Simulation summary

formula & space group & functional & theoretical band-gap energy [eV] \\
\hline
C$_{14}$H$_{13}$BrClN$_3$O$_3$ & P$\bar{1}$, No. 2 & HSE06 & 3.04 \\
Y3AlSi3 & Cmcm & HSE06 & 0.00 \\